DFT results

Compound; Symmetry; Case; experiment; Functional; Remark; Result
SnGe; R-3m; (0001) surface, 14.4 Å film, hydrogen-capped; -; DFT-PBEsol; -; surface energy relative to the bulk and H2 molecules 0.479 J/m²
InN; -; (101̄0)-cut slab, roughly 12 Å in thickness, outermost In sites occupied by Ga; -; DFT (LDA); -; ionization energy 5.84 eV
Ta2O5; Cmmm; (010) surface, 6.6 Å film; Ta2O5 (phase not stated): electron affinity 3.3 eV; vdW-DF2; -; electron affinity 3.90 eV
InScO₃; P3m1; (112̄0)-oriented surface, t_film = 11.8 Å; -; DFT (r2SCAN); -; computed band gap 2.62 eV
Si₃GeSn₂; P3m1; -; -; DFT-PBE; doubtful; density of states within about 0.2 eV of the Fermi level 0.021 states/eV per atom
NaLiTaNbO6; R3; -; -; DFT-PBEsol; doubtful; mean electron mass 1.06 m_e
ScInAlGaO₆; Cm; -; -; DFT-PBEsol; doubtful; hole mass (harmonic mean over directions) 2.721 m_e
γ-Si₂GeN₄; -; -; -; DFT-PBEsol; -; volume 8.9 Å³/atom
moissanite-6H (SiC); -; -; a = 3.09, c = 15.12 Å (6H); DFT-PBEsol; -; "lattice constant a 3.081 Å; lattice constant c 15.11 Å"
B20 CoSi; -; neutral point defect V(Si), 32-atom simulation cell, Co-rich chemical potentials; -; DFT-PBE; doubtful: it includes the strain energy of another functional's geometry; defect formation energy 1.26 eV
ordered Ga₀.₇₅Al₀.₂₅As; Amm2; point defect Be(Al), sublattice concentration 1/4; -; DFT-PBE; doubtful; substitution energy 1.02 eV
Zn₄HfSiO₈; I4̄; -; -; HSE06@PBE; -; "computed widest gap near the Fermi level 4.285 eV; computed gap between filled and empty levels 4.285 eV"
TiMo3C3N; P3m1; -; -; MACE-MPA-0 (machine-learned potential); -; "shear modulus (Hill average) 115.5 GPa; Young's modulus (Hill average) 310.4 GPa; highest zone-centre vibration of the computed cell 586.1 cm⁻¹; energy of mixing from TiMo3N4 and TiMo3C4 in the P-6m2 structure 80.13 meV/atom"
TaN; -; (112̄0)-cut slab, roughly 7 Å in thickness, outermost Ta sites occupied by V; -; DFT-PBEsol; doubtful; largest spin moment on one atom 1.277 μB
Sr₂Ca₂SiGe; Pmn2₁; (100)-oriented surface, t_film = 9.8 Å; -; DFT-PBEsol; -; ionization energy 2.90 eV
Sc₂InN₃; I4/mmm; neutral point defect V(N) (next to 1 In and 5 Sc), supercell of 30 atoms; -; DFT-PBE; doubtful; "net spin moment of the cell 0.103 μB; largest spin moment on one atom 0.016 μB"